DFT results

Calculations on TiGeO<sub>4</sub> (Cmmm) (element: Ti) with r2SCAN, harmonic yield a 1D u<sub>rms</sub>(Ti) at 298 K (r2SCAN) of 0.064 Å.